According to HSE06+D3, monoclinic CuNCO (P2₁/m) (+1.5% (001) biaxial strain) has an average electron effective mass of 2.54 m₀.